| Formula | Symmetry | Case | Functional | Remark | Energy of formation [eV] |
|---|---|---|---|---|---|
| cubic Pd3Sb2S2 | I2_13 | neutral palladium-on-antimony antisite, 28-atom simulation cell, with respect to the elemental phases | r2SCAN+SOC | doubtful: it includes the strain energy of another functional's geometry | 0.6 |